DFT-r2SCAN predicts that a neutral vacancy on the Sr sublattice (VSr) in RhSrGe3 [I4mm] (cell size N_atoms = 25) has an average DOS within approximately ±0.4 eV of the Fermi level of 0.450 states/eV per atom. optB88-vdW predicts that Ta4Zr3C7 [C2/m] has an average DOS within approximately ±0.4 eV of the Fermi level of 0.274 states/eV per atom.